NbN (P-6m2), dissolved Ge, rich limits set by the pure elements or spontaneous vacancies, ignoring other compounds by r²SCAN (remark: this method missed its lab check) -> equilibrium activation energy of diffusion by Nb vacancies, from its most stable site (Nb-rich) 6.76 eV, equilibrium activation energy of diffusion by Nb vacancies, from its most stable site (N-rich) 3.09 eV
cubic NbC (Fm-3m), solute Ti atoms, rich limits from the elemental reference phases or the onset of spontaneous vacancy formation, neglecting secondary compound phases by optB86b-vdW on r2SCAN geometries (remark: the same calculation in r2SCAN missed its lab check; this route is in doubt) -> equilibrium activation energy of diffusion by Nb vacancies, from its most stable site (Nb-rich) 8.65 eV, equilibrium activation energy of diffusion by Nb vacancies, from its most stable site (C-rich) 8.53 eV